gas-phase dissociation VCl3(OEt) → VCl3 + OEt | r2SCAN-D4//ωB97X-D3(BJ) (remark: not checked against measurements; a structure keeps a stray imaginary mode) | bond dissociation energy D_0 3.51 eV
gas-phase bond fission of MoHF2 yielding MoF2 + H | B2GP-PLYP-D3(BJ)//ωB97X-D3(BJ) (remark: not checked against measurements) | bond dissociation energy D_0 2.61 eV
gas-phase bond fission of PtBr2 yielding PtBr + Br | CCSD(T)//ωB97X-D3(BJ) (remark: not checked against measurements) | bond dissociation energy D_0 3.09 eV
gas-phase dissociation C6H5I → Ph + I, parent molecule: iodobenzene | B2GP-PLYP-D3(BJ)//ωB97X-D3(BJ) (remark: not checked against measurements) | bond dissociation energy D_0 2.90 eV
gas-phase dissociation ZnMe(iBu) → Zn(iBu) + CH3 | r2SCAN-D4//ωB97X-D3(BJ) (remark: not checked against measurements) | bond dissociation energy D_0 2.88 eV
gas-phase bond fission of InCl2(NH3) yielding InCl(NH3) + Cl | r2SCAN-D4//ωB97X-D3(BJ) (remark: not checked against measurements) | bond dissociation energy D_0 2.49 eV
gas-phase dissociation InHMe2 → InMe2 + H | r2SCAN-D4//ωB97X-D3(BJ) (remark: not checked against measurements) | bond dissociation energy D_0 2.89 eV
the gas-phase dissociation GaH2(OH2) → GaH2 + H2O | r2SCAN-D4//ωB97X-D3(BJ) (remark: not checked against measurements) | bond dissociation energy D_0 0.43 eV
gas-phase bond fission of VOCl2 yielding VOCl + Cl | r2SCAN-D4//ωB97X-D3(BJ) (remark: not checked against measurements) | bond dissociation energy D_0 4.53 eV
the gas-phase dissociation MoCl3(NEt2) → MoCl3 + NEt2 | r2SCAN-D4//ωB97X-D3(BJ) (remark: not checked against measurements) | bond dissociation energy D_0 2.89 eV
gas-phase bond fission of IrCl(PF3) yielding Ir(PF3) + Cl | CCSD(T)//ωB97X-D3(BJ) (remark: not checked against measurements) | bond dissociation energy D_0 3.22 eV
gas-phase bond fission of BOCl yielding BO + Cl | ωB97M-V//ωB97X-D3(BJ) (remark: not checked against measurements) | bond dissociation energy D_0 5.26 eV
the gas-phase dissociation ReO2H → ReO2 + H | CCSD(T)//ωB97X-D3(BJ) (remark: not checked against measurements; a ground state's spin is unsure) | bond dissociation energy D_0 3.26 eV
gas-phase dissociation nBuNH2 → nBu + NH2, parent molecule: butylamine | PBE0-D3(BJ)//ωB97X-D3(BJ) (remark: not checked against measurements) | bond dissociation energy D_0 3.50 eV
gas-phase bond fission of Ta(O)H2 yielding Ta(O)H + H | B2GP-PLYP-D3(BJ)//ωB97X-D3(BJ) (remark: not checked against measurements; a ground state's spin is unsure) | bond dissociation energy D_0 3.24 eV
gas-phase dissociation SnCl4(thf) → SnCl3(thf) + Cl, thf: tetrahydrofuran | B2GP-PLYP-D3(BJ)//ωB97X-D3(BJ) (remark: not checked against measurements) | bond dissociation energy D_0 3.39 eV
the gas-phase dissociation MoOCl(NH2) → MoOCl + NH2 | PBE0-D3(BJ)//ωB97X-D3(BJ) (remark: not checked against measurements; a ground state's spin is unsure) | bond dissociation energy D_0 3.65 eV
the gas-phase dissociation SH(OMe) → S(OMe) + H | PBE0-D3(BJ)//ωB97X-D3(BJ) (remark: not checked against measurements) | bond dissociation energy D_0 3.14 eV
the gas-phase dissociation Hf(NMe2)2(OiPr) → Hf(NMe2)2 + OiPr | ωB97M-V//ωB97X-D3(BJ) (remark: not checked against measurements) | bond dissociation energy D_0 4.94 eV
gas-phase dissociation Me2NNH2 → CH3N(CH2)NH2 + H, parent molecule: 1,1-dimethylhydrazine | B2GP-PLYP-D3(BJ)//ωB97X-D3(BJ) (remark: not checked against measurements) | bond dissociation energy D_0 3.85 eV
(LiH)2(g) → 2 LiH(g) | CCSD(T)//ωB97X-D3(BJ) (remark: not checked against measurements) | bond dissociation energy D_0 2.02 eV
C2F3 → CF2 + CF (gas phase), parent molecule: trifluorovinyl radical | ωB97M-V//ωB97X-D3(BJ) (remark: not checked against measurements) | bond dissociation energy D_0 2.67 eV
gas-phase dissociation Ta(NtBu)F3 → TaF3 + NtBu | ωB97M-V//ωB97X-D3(BJ) (remark: not checked against measurements) | bond dissociation energy D_0 5.71 eV
the gas-phase dissociation VF → V + F | PBE0-D3(BJ)//ωB97X-D3(BJ) (remark: not checked against measurements; a ground state's spin is unsure) | bond dissociation energy D_0 5.92 eV
gas-phase dissociation Ru(EtCp) → Ru + EtCp | PBE0-D3(BJ)//ωB97X-D3(BJ) (remark: not checked against measurements; an atom's spin-orbit lowering may be too small) | bond dissociation energy D_0 3.04 eV
Mn(CO)5 → Mn(CO)4 + CO (gas phase) | r2SCAN-D4//ωB97X-D3(BJ) (remark: not checked against measurements; the double hybrid and the other functionals disagree; a ground state's spin is unsure) | bond dissociation energy D_0 2.05 eV
gas-phase bond fission of AsO2Cl yielding AsOCl + O | ωB97M-V//ωB97X-D3(BJ) (remark: not checked against measurements) | bond dissociation energy D_0 2.66 eV
gas-phase bond fission of POF yielding PF + O | CCSD(T)//ωB97X-D3(BJ) (remark: not checked against measurements) | bond dissociation energy D_0 7.01 eV
gas-phase bond fission of GaF(NH2) yielding Ga(NH2) + F | PBE0-D3(BJ)//ωB97X-D3(BJ) (remark: not checked against measurements) | bond dissociation energy D_0 3.47 eV
gas-phase dissociation TiCp(OMe) → TiCp + OCH3 | r2SCAN-D4//ωB97X-D3(BJ) (remark: not checked against measurements; a ground state's spin is unsure) | bond dissociation energy D_0 4.91 eV
gas-phase bond fission of MoH2F2 yielding MoH2F + F | r2SCAN-D4//ωB97X-D3(BJ) (remark: not checked against measurements; a ground state's spin is unsure) | bond dissociation energy D_0 5.45 eV
gas-phase bond fission of SiHFClBr yielding SiHFBr + Cl | B2GP-PLYP-D3(BJ)//ωB97X-D3(BJ) (remark: not checked against measurements) | bond dissociation energy D_0 4.74 eV